Simulation summary

formula, symmetry, functional, remark, result
tetragonal Ag₅Mg₄Ca, P4/mmm, r2SCAN meta-GGA, "metallic, and in good metals electrons carry most of the heat", bulk-to-shear modulus ratio 2.55; longitudinal sound velocity 4.04 km s⁻¹; transverse sound velocity 2.05 km s⁻¹; Debye velocity 2.30 km s⁻¹; Θ_D 255 K; minimum lattice thermal conductivity κ_min 0.63 W/(m·K)
C5H11O6P, P-1, r2SCAN+rVV10, -, 45 component of the elastic stiffness tensor in Voigt notation -0.7 GPa; 46 component of the elastic stiffness tensor in Voigt notation -2.0 GPa; 56 component of the elastic stiffness tensor in Voigt notation -0.3 GPa